Computed values

r2SCAN+rVV10 predicts that the reaction O-Si(nPr)(OMe)2* + H2O → O-Si(nPr)(OH)(OMe)* + MeOH (co-reactant's ligand exchange; following O-H* + Si(nPr)(OMe)3 → O-Si(nPr)(OMe)2* + MeOH; the grafted Si is bonded to one O of the surface) on OH-covered a-SiO₂ with 4.1 OH nm⁻² (1.45 nm² supercell) (remark: one patch of a glass that a learned potential made) has an interatomic distance of the newly created Si-O bond in the reaction product of 1.65 Å and an interatomic distance of the newly created H-O bond in the reaction product of 0.98 Å.